When Ag2Pb2US6 (space group C2/m) is calculated with r2SCAN+rVV10, the zz component of the Ag electric-field-gradient tensor in its principal axis system is -8.46 ×10²¹ V/m², the EFG asymmetry parameter η at the Ag site is 0.74, the zz component of the Pb electric-field-gradient tensor in its principal axis system is 10.1 ×10²¹ V/m² and the EFG asymmetry parameter η at the Pb site is 0.33.

We ran r2SCAN on In4 Sr9 (space group I4/m, #87) and found that its zz component of the In electric-field-gradient tensor in its principal axis system is -8.27 ×10²¹ V/m², its EFG asymmetry parameter η at the In site is 0.77, its In quadrupolar coupling magnitude is 154 MHz and its highest In NQR frequency is 24.5 MHz.

When Ba1 Hf1 O7 Si2 (space group C2, #5) is calculated with r2SCAN, the zz component of the Ba electric-field-gradient tensor in its principal axis system is 20.2 ×10²¹ V/m², the EFG asymmetry parameter η at the Ba site is 0.74, the Ba quadrupolar coupling magnitude is 115 MHz, the highest Ba NQR frequency is 62.5 MHz, the zz component of the Hf electric-field-gradient tensor in its principal axis system is -15.9 ×10²¹ V/m² and the EFG asymmetry parameter η at the Hf site is 0.10.

When Br1 Cl2 Sc1 Y1 (space group C2/m, #12) is calculated with r2SCAN+rVV10, the zz component of the Br electric-field-gradient tensor in its principal axis system is -6.53 ×10²¹ V/m², the EFG asymmetry parameter η at the Br site is 0.86, the Br quadrupolar coupling magnitude is 48.7 MHz and the highest Br NQR frequency is 27.2 MHz.

We ran r2SCAN on BaNi5Sn2 (space group Immm) and found that its zz component of the Ba electric-field-gradient tensor in its principal axis system is -4.75 ×10²¹ V/m², its EFG asymmetry parameter η at the Ba site is 0.29, its Ba quadrupolar coupling magnitude is 27.1 MHz, its highest Ba NQR frequency is 13.8 MHz, its zz component of the Sn electric-field-gradient tensor in its principal axis system is -14.0 ×10²¹ V/m² and its EFG asymmetry parameter η at the Sn site is 0.41.

When Ge2 O9 Sr3 Ti1 (space group P-3m1, #164) is calculated with r2SCAN, the zz component of the Ti electric-field-gradient tensor in its principal axis system is -0.03 ×10²¹ V/m², the EFG asymmetry parameter η at the Ti site is 0.00, the Ti quadrupolar coupling magnitude is 0.177 MHz, the highest Ti NQR frequency is 0.038 MHz, the zz component of the Ge electric-field-gradient tensor in its principal axis system is 0.21 ×10²¹ V/m² and the EFG asymmetry parameter η at the Ge site is 0.00.

We ran r2SCAN+U on BaFe(AsO4)2 (space group C2) and found that its zz component of the Ba electric-field-gradient tensor in its principal axis system is 11.0 ×10²¹ V/m², its EFG asymmetry parameter η at the Ba site is 0.71, its Ba quadrupolar coupling magnitude is 62.8 MHz, its highest Ba NQR frequency is 34.0 MHz, its zz component of the Fe electric-field-gradient tensor in its principal axis system is -5.32 ×10²¹ V/m² and its EFG asymmetry parameter η at the Fe site is 0.84.

We ran r2SCAN on Ba3MgRhO6 (space group R-3c) and found that its zz component of the Ba electric-field-gradient tensor in its principal axis system is 12.5 ×10²¹ V/m², its EFG asymmetry parameter η at the Ba site is 0.39, its Ba quadrupolar coupling magnitude is 71.1 MHz, its highest Ba NQR frequency is 36.4 MHz, its zz component of the Mg electric-field-gradient tensor in its principal axis system is -1.65 ×10²¹ V/m² and its EFG asymmetry parameter η at the Mg site is 0.12.